First-principles data

According to PBEsol, TiVN (No. 129) has a minimum optical phonon frequency ω_min at the Γ point (imaginary modes negative) of 188.6 cm⁻¹.

At the PBEsol level, AgInGeTe4 (No. 82) (remark: doubtful) shows an electron effective mass m* of 0.11 mₑ.

At the EAM (force field) level, Ag5Cu3 (No. 123) (uniaxial [110] strain of +1.5%) shows a minimum optical phonon frequency ω_min at the Γ point (imaginary modes negative) of 51.90 cm⁻¹.

At the r2SCAN+SOC level, RbSiH2 (No. 5) shows a mean atomic volume of 24.2 Å³/atom.

According to r2SCAN, Ga3BP4 (R3m) has a calculated lowest direct band-gap energy E_dir of 1.014 eV.

According to HSEsol+SOC, TaAg2Cu3 (No. 99) (under 4 GPa pressure) has a calculated electronic band gap of 0.00 eV.

According to SCAN0, ZnIn2SnN4 (No. 82) has a calculated lowest direct band-gap energy E_dir of 1.584 eV.

At the PET-OMat-S (machine-learned potential) level, Ti3PtZn2 (No. 164) shows a C44 of 27.92 GPa, a Voigt-Reuss-Hill Poisson ratio ν_VRH of 0.387, a polycrystalline longitudinal sound velocity of 4.478 km/s, a polycrystalline transverse sound velocity of 1.924 km/s and a Debye temperature ΘD from the average sound velocity of 258.3 K.